Computed values

Within rev-vdW-DF2, epsilon-MoO3 (-0.5% uniaxial strain along [010]) is found to have a distance from molybdenum to the furthest atom in its first coordination sphere of 1.942 Å and a strain averaged over the two transverse directions of 0.235 %. Within GGA-PBE, TaMo5 (Cmmm) (-1% biaxial strain in the (001) plane) is found to have a distance from molybdenum to the furthest atom in its first coordination sphere of 3.208 Å and a perpendicular strain ε_⊥ along the (001) normal of 0.684 %. Within PBE+D3(BJ), ordered MoS1.5Se0.5 (Pmm2) (+2.4% biaxial strain in the (010) plane) is found to have a distance from molybdenum to the furthest atom in its first coordination sphere of 2.539 Å and a perpendicular strain ε_⊥ along the (010) normal of -0.853 %. MoReN2O2 (Pc) (at 4 GPa) was studied in GGA-PBE, where its distance from molybdenum to the furthest atom in its first coordination sphere equals 2.137 Å and its volume change equals -1.450 %.